Computed values

Crystal & Space group & Case & Theory & Remark & Result \\
\hline
CrPd$_{14}$Te & P4/mmm & neutral Pd vacancy defect (site 2 of 5), periodic cell with 32 atoms & DFT-PBEsol & - & density of states within about 0.4 eV of the Fermi energy 1.253 states/eV per atom; degree of spin polarisation around E$_{F}$ 18.19 %; largest local spin magnetic moment μ$_{spin}$ 3.046 μ_B \\
Hf$_{2}$ZrV$_{2}$Se$_{10}$ & C2/m & - & rVV10 & - & density of states within about 0.4 eV of the Fermi energy 0.503 states/eV per atom; degree of spin polarisation around E$_{F}$ 67.45 %; largest local spin magnetic moment μ$_{spin}$ 1.267 μ_B \\
La$_{2}$InGe & Amm2 & - & HSE12s & - & density of states within about 0.4 eV of the Fermi energy 0.715 states/eV per atom \\
NbAsTe & C2/m & Mo-on-Nb substitution, site fraction 1/10 & DFT-r2SCAN & - & density of states within about 0.4 eV of the Fermi energy 0.601 states/eV per atom \\
NiAs-type palladium monotelluride & - & - & DFT-r2SCAN & doubtful & density of states within about 0.4 eV of the Fermi energy 0.433 states/eV per atom \\
L12 VPd$_{3}$ & - & K-on-vanadium substitution, site fraction 1/8 & DFT-PBEsol & - & density of states within about 0.4 eV of the Fermi energy 0.925 states/eV per atom; degree of spin polarisation around E$_{F}$ 52.61 %; net spin magnetic moment per cell 5.785 μ_B; largest local spin magnetic moment μ$_{spin}$ 1.339 μ_B \\
Sn4GeSi7 & P1 & Bi substituting for Sn (site 2 of 4), 1 in 12 & HSEsol & - & density of states within about 0.4 eV of the Fermi energy 0.125 states/eV per atom \\
CoAuIn$_{3}$ & P3m1 & neutral Au self-interstitial, periodic cell with 30 atoms & DFT-HSE06 & doubtful: the average over energy may be far from the value at the Fermi level itself, and can even change the other way & density of states within about 0.4 eV of the Fermi energy 0.281 states/eV per atom \\